First-principles data

DFT-r2SCAN run on BaSrCaWO6 in P-1 finished: nearest neighbours (W–O) = 1.92 Å, nearest neighbours (Ca–O) = 2.28 Å, nearest neighbours (Sr–O) = 2.56 Å, nearest neighbours (Ba–O) = 2.71 Å
r²SCAN+U run on CoZrSbO6 in P4_2nm, #102 finished: nearest neighbours (Sb–O) = 1.98 Å, nearest neighbours (Co–O) = 1.99 Å, nearest neighbours (Zr–O) = 2.06 Å
r²SCAN+U run on CaYPuO6 in P-31c, #163 finished: nearest neighbours (Pu–O) = 2.00 Å, nearest neighbours (Y–O) = 2.26 Å, nearest neighbours (Ca–O) = 2.42 Å
DFT-r2SCAN run on Nb2Mo in I4/mmm, #139 finished: nearest neighbours (Nb–Mo) = 2.78 Å
DFT-r2SCAN run on Y6GaSi2 in Immm, #71 finished: nearest neighbours (Si–Si) = 2.37 Å, nearest neighbours (Y–Si) = 2.86 Å, nearest neighbours (Y–Ga) = 3.07 Å
r²SCAN+rVV10 run on C38H30CuN4O4 in P-1 finished: nearest neighbours (H–O) = 0.98 Å, nearest neighbours (H–C) = 1.08 Å, nearest neighbours (N–C) = 1.29 Å, nearest neighbours (C–O) = 1.30 Å, nearest neighbours (C–C) = 1.36 Å, nearest neighbours (Cu–O) = 1.90 Å
DFT-r2SCAN run on MgAuZn3 in P2_1/m, #11 finished: nearest neighbours (Zn–Zn) = 2.57 Å, nearest neighbours (Au–Zn) = 2.59 Å, nearest neighbours (Mg–Au) = 2.67 Å
DFT-r2SCAN run on BaZrMoN4 in P2_1/m, #11 finished: nearest neighbours (Mo–N) = 1.77 Å, nearest neighbours (Zr–N) = 2.16 Å, nearest neighbours (Ba–N) = 2.57 Å
r²SCAN+rVV10 run on RbK3Na2Cl6 in C2/m, #12 finished: nearest neighbours (Na–Cl) = 2.84 Å, nearest neighbours (K–Cl) = 2.99 Å, nearest neighbours (Rb–Cl) = 3.13 Å
DFT-r2SCAN run on Sm3OSF5 in Pm, #6 finished: nearest neighbours (Sm–O) = 2.29 Å, nearest neighbours (Sm–F) = 2.32 Å, nearest neighbours (Sm–S) = 2.91 Å
DFT-r2SCAN run on Li4CrO5 in C2/c finished: nearest neighbours (Cr–O) = 1.71 Å, nearest neighbours (Li–O) = 1.92 Å
DFT-r2SCAN run on VNiPt in Pmmm, #47 finished: nearest neighbours (Ni–Ni) = 2.44 Å, nearest neighbours (V–Ni) = 2.55 Å, nearest neighbours (V–Pt) = 2.61 Å
DFT-r2SCAN run on Sc2Os5B4 in Pbam, #55 finished: nearest neighbours (B–B) = 1.93 Å, nearest neighbours (Os–B) = 2.18 Å, nearest neighbours (Sc–Os) = 2.66 Å
DFT-r2SCAN run on Ni5PdPt6 in Cmmm finished: nearest neighbours (Ni–Pt) = 2.59 Å, nearest neighbours (Pd–Pt) = 2.71 Å
r²SCAN+U run on NiP2O6 in C2/c, #15 finished: nearest neighbours (P–O) = 1.48 Å, nearest neighbours (Ni–O) = 2.02 Å
DFT-r2SCAN run on Zr4AgIn3 in I4/mmm, #139 finished: nearest neighbours (Zr–Ag) = 3.08 Å, nearest neighbours (Zr–In) = 3.08 Å
DFT-r2SCAN run on La2Ni4AuSi3 in P-4m2, #115 finished: nearest neighbours (Ni–Si) = 2.33 Å, nearest neighbours (Ni–Au) = 2.51 Å, nearest neighbours (La–Ni) = 3.12 Å
DFT-r2SCAN run on AgNbO3 in Pbcm finished: nearest neighbours (Nb–O) = 1.87 Å, nearest neighbours (Ag–O) = 2.41 Å
DFT-r2SCAN run on Mg2InPaO6 in R3 finished: nearest neighbours (Mg–O) = 2.04 Å, nearest neighbours (In–O) = 2.15 Å, nearest neighbours (Pa–O) = 2.16 Å
DFT-r2SCAN run on ZrCu6Ga6 in Immm, #71 finished: nearest neighbours (Cu–Cu) = 2.48 Å, nearest neighbours (Cu–Ga) = 2.49 Å, nearest neighbours (Ga–Ga) = 2.56 Å, nearest neighbours (Zr–Ga) = 2.86 Å
DFT-r2SCAN run on BiNbO4 in I4_1/a, #88 finished: nearest neighbours (Nb–O) = 1.87 Å, nearest neighbours (Bi–O) = 2.43 Å
DFT-r2SCAN run on LaPd6In in P4/mmm finished: nearest neighbours (Pd–In) = 2.80 Å, nearest neighbours (Pd–Pd) = 2.80 Å, nearest neighbours (La–Pd) = 2.93 Å
DFT-r2SCAN run on Ca2IrCu3 in R-3m finished: nearest neighbours (Cu–Cu) = 2.56 Å, nearest neighbours (Ir–Cu) = 2.66 Å, nearest neighbours (Ca–Ir) = 3.01 Å
DFT-r2SCAN run on CrPd6In in P4/mmm, #123 finished: nearest neighbours (Cr–Pd) = 2.75 Å, nearest neighbours (Pd–Pd) = 2.75 Å, nearest neighbours (Pd–In) = 2.79 Å
r²SCAN+U+rVV10 run on CsMo3I3Cl4 in P-31c, #163 finished: nearest neighbours (Mo–Cl) = 2.48 Å, nearest neighbours (Mo–I) = 2.80 Å, nearest neighbours (Cs–I) = 3.74 Å, nearest neighbours (Cs–Cl) = 3.96 Å
DFT-r2SCAN run on PdGeSe in Pca2_1, #29 finished: nearest neighbours (Ge–Se) = 2.46 Å, nearest neighbours (Pd–Ge) = 2.48 Å
DFT-r2SCAN run on La6Sb4O12Te3 in Fd-3m, #227 finished: nearest neighbours (Sb–O) = 2.02 Å, nearest neighbours (La–O) = 2.41 Å, nearest neighbours (La–Te) = 3.19 Å, nearest neighbours (Sb–Te) = 3.49 Å
DFT-r2SCAN run on La3Pt4P4 in Immm, #71 finished: nearest neighbours (P–P) = 2.35 Å, nearest neighbours (Pt–P) = 2.38 Å, nearest neighbours (La–Pt) = 3.15 Å, nearest neighbours (La–P) = 3.18 Å
DFT-r2SCAN run on Sc3IrIn2 in Cmmm, #65 finished: nearest neighbours (Sc–Ir) = 2.72 Å, nearest neighbours (Sc–In) = 2.92 Å
r²SCAN+rVV10 run on Cs8CmO6 in P-1, #2 finished: nearest neighbours (Cm–O) = 2.13 Å, nearest neighbours (Cs–O) = 2.60 Å
DFT-r2SCAN run on TbH3 in P-3c1 finished: nearest neighbours (H–H) = 2.13 Å, nearest neighbours (Tb–H) = 2.15 Å
DFT-r2SCAN run on Co3Si in Fm-3m finished: nearest neighbours (Co–Co) = 2.40 Å, nearest neighbours (Co–Si) = 2.40 Å